DFT results

compound & space group & case & method & magnetic moment per atom [Bohr magnetons per atom] \\
\hline
SnZnMn₆N₂ & P4/mmm, #123 & +3% axial strain in the [100] direction & r²SCAN & 2.08 \\